DFT results

orthorhombic CdZn4Se4S (space group Imm2) | perturbation theory (r2SCAN) | ε∞ (AMSET input) 6.2
rhombohedral In6IrO12 (space group R-3) | HSE | calculated minimum direct energy gap 1.91 eV | calculated band-gap energy (incl. SOC) 1.71 eV
double perovskite NaLa2OsO6 | HSE | calculated band gap Eg 2.6 eV
cubic hafnium vanadate (space group Pa-3) | HSE | calculated minimum direct energy gap 4.28 eV | crystallographic density Dx 3.74 g/cc | energy relative to competing phases -81 meV atom⁻¹